Simulation summary

Si3N4 (space group P31c, no. 159), α-Si3N4-type, uniaxial tension along [10-10], other stresses relaxed | RPBE (remark: not checked against measurements) | engineering strain at the peak of the tensile stress–strain curve 16.9 %
BaSnO3 (space group Pm-3m, no. 221), cubic perovskite, uniaxial tension along [111], lateral stresses relaxed | GGA-PBEsol (remark: not checked against measurements; in r2SCAN an instability sets in before the peak) | engineering strain at the peak of the tensile stress–strain curve 32.5 %
FeAl (space group Pm-3m), in tension along [110], other stresses relaxed | GGA-PBEsol (remark: not checked against measurements; in r2SCAN an instability sets in before the peak) | engineering strain at the peak of the tensile stress–strain curve 27.5 %
LiF (space group Fm-3m, no. 225), tensile loading in the [111] direction, uniaxial stress state | RPBE (remark: not checked against measurements; in r2SCAN an instability sets in before the peak) | engineering strain at the peak of the tensile stress–strain curve 45 %
Cu (space group Fm-3m), in tension along [211], other stresses relaxed | r²SCAN (remark: not checked against measurements; in r2SCAN an instability sets in before the peak) | engineering strain at the peak of the tensile stress–strain curve 20 %
HfO2 (space group Pca2_1, no. 29), polar orthorhombic structure with a > c > b, pulled along [001], all other stress components relaxed to zero | GGA-PBEsol (remark: not checked against measurements; the functionals may not fail in the same way) | engineering strain at the peak of the tensile stress–strain curve 9.2 %
ZrSi2 (space group Cmcm, no. 63), C49-type, c < a < b, uniaxial tensile stress along [100], other stress components zero | RPBE (remark: not checked against measurements; in r2SCAN an instability sets in before the peak) | engineering strain at the peak of the tensile stress–strain curve 22.5 %
IrSi (space group Pnma, no. 62), MnP-type, b < a < c, uniaxial tension along [001], all other stress components relaxed | r²SCAN (remark: not checked against measurements) | engineering strain at the peak of the tensile stress–strain curve 17.5 %